## AuCu₃ (I4/mmm), (100) slab, 5.6 Å thick film
r2SCAN+SOC results
work function Φ: 4.73 eV

## Al₂N₂Ti₃V (P3m1)
PET-MAD-S 1.6 (machine-learned potential) results
c44: 135.3 GPa
Hill-averaged Poisson ratio: 0.176
longitudinal wave velocity of the polycrystalline aggregate: 8.072 km/s
transverse elastic wave velocity in the polycrystal: 5.062 km/s
Debye temperature derived from elastic moduli: 711.0 K

## Cl₆CsMnV (P312), (112̄0) slab, 6.3 Å thick film
HSE06 results
magnetic moment per atom: 0.78 μB/atom

## Cu₄Hf₂Si₄Ti (Immm)
r2SCAN results
V/N: 14.2 A^3/atom

## Cd₃SeTe₅Zn₃ (P3m1), neutral Te on the Zn site (Te_Zn) (next to 1 Se and 3 Te), 36-atom supercell, referenced to the pure elements
r2SCAN results
E_f: 2.68 eV

## B₂MgS₄ (I4/m), (101) slab, 12.3 Å thick film
HISS results
calculated direct gap Eg,dir: 3.856 eV

## Rb2CaBr4 (C2/m), (001) surface, 8.1 Å film
PBEsol results
γ_surf: 0.16 J/m2

## Ag₆Au₅Ga (Immm), (001) slab, 6.0 Å thick film
HSE06 results
remark: doubtful: it includes the strain energy of another functional's geometry
γ_surf: 0.92 J/m2

## AlAu₂Fe₇Zr₂ (Pm), far configuration
HISS results
remark: doubtful: it includes the strain energy of another functional's geometry
E_int of the pair (< 0 for attraction): 0.572 eV

## CrGeO₄ (I4₁md), (110) slab, 8.8 Å thick film
r2SCAN+rVV10 results
work function Φ: 7.08 eV

## Sn5As4P (I4/mmm), (100) surface, 4.0 Å film
HSE06 results
calculated band gap Eg: 0.00 eV

## AsCaClZn, free-standing 2D crystal
PBEsol results
calculated largest eigenvalue gap in the neighborhood of the Fermi level: 0.938 eV
calculated occupied-unoccupied gap: 0.938 eV

## AsS₆Sb₃, neutral As on the Sb site (As_Sb) (3-fold site) in a sheet, 40-atom supercell, referenced to the pure elements
PBEsol results
E_f: 0.29 eV

## hexagonal close-packed Li
r2SCAN-L results
electronic density of states near the Fermi level (within about 0.4 eV): 0.475 states/eV per atom

## OV (P4/nmm), (100) slab, 12.6 Å thick film
HSE06 results
electronic density of states near the Fermi level (within about 0.2 eV): 0.216 states/eV per atom

## fluorite-type CoSi₂ (Fm3̄m), In replacing Co (In_Co), substituted fraction x = 1/16
PBEsol results
substitution energy E_sub: 3.97 eV

## BaBi₂Zn₂ (I4/mmm), (100) slab, 5.0 Å thick film
SOGGA results
work function Φ: 3.82 eV

## HgPH3 (P21/m), sheet, 3 layers
r2SCAN+rVV10 results
energy of cleavage: 0.31 J/m2

## HfS₈Ti₂Zr (C2/m)
r2SCAN+D3(BJ) results
remark: doubtful
effective mass of electrons: 0.61 m_0

## Pt₄SbSrZn (P1̄), neutral Pt self-interstitial (Ptᵢ), 42-atom supercell
PBEsol results
electronic density of states near the Fermi level (within about 0.4 eV): 0.322 states/eV per atom

## B₃InP₄ (P4̄m2), Se replacing P (Se_P) (next to 4 B), dopant: Se, 25%
MS2 results
electronic density of states near the Fermi level (within about 0.4 eV): 0.309 states/eV per atom

## NpSi₃ (P4/mmm)
r2SCAN+SOC results
electronic density of states near the Fermi level (within about 0.4 eV): 0.680 states/eV per atom
maximum local spin moment: 2.651 μ_B
largest orbital moment magnitude on any atom: 1.310 μ_B

## elpasolite F₆NaNiRb₂, (110) slab, 11.8 Å thick film
HSE06 results
remark: doubtful: the result may owe much to the strain of another method's geometry
ionization energy: 7.73 eV

## AsBaCu (I4₁md), (110) slab, 4.7 Å thick film
HISS results
electron affinity χ: 2.44 eV